bare (100) face of TiN, surface Ti atom (bonded to H and 5 N; 0.1 Å above the adsorbate-free surface's top heavy atom; one of 2 alike) beside the adsorbed product of the step B2H6 → H* + B2H5* (B2H6 dissociates at its B-H bond), coverage 0.86 per nm²; RPBE ΔSCF on r2SCAN+rVV10 geometries (remark: its lab check passed, but had no case like this; its calibration, in a metal, may not carry over; the product may have lower forms); Ti 2p3/2 binding energy (referenced to the Fermi level, calibrated to one measured line): 454.94 eV